Cs2SbCl6 in Fm-3m by DFT (PBE) -> magnetization M 0.0 μ_B/atom
Mn2InAsTe in I4mm by r2SCAN+rVV10 -> magnetization M 0.0 μ_B/atom
NaMgAs in Pnma by HSEsol -> magnetization M 0.0 μ_B/atom
cubic perovskite SrGeO3 by r2SCAN+rVV10 -> magnetization M 0.0 μ_B/atom
Li13Ni2N5 in P-3m1 by DFT (r2SCAN) -> magnetization M 0.0 μ_B/atom
TlCa2TaO6 in P21/c by r2SCAN+rVV10 -> magnetization M 0.0 μ_B/atom
K3TeBr in R-3 by DFT (r2SCAN) -> magnetization M 0.0 μ_B/atom
OsOF3 in Aem2 by DFT (r2SCAN) -> magnetization M 0.0 μ_B/atom
Ca4Gd3At17 in C2/m by DFT (r2SCAN) (remark: the magnetic order is undecided) -> magnetization M 0.3 μ_B/atom
La2V2O3Te2 in I4/mmm by DFT (r2SCAN) -> magnetization M 0.0 μ_B/atom
Cs3AuO3 in C2/m by hybrid DFT (HSE06) -> magnetization M 0.0 μ_B/atom
CoGa3 in P4_2/mnm by DFT (r2SCAN) -> magnetization M 0.0 μ_B/atom